r²SCAN+D4 gives Te substituting for S (next to 1 Sb) in a sheet of SbS2 (1 in 20) a calculated widest DOS gap near the Fermi level E<sub>F</sub> of 1.512 eV and a calculated energy of the lowest unoccupied state relative to the highest occupied state of 1.512 eV.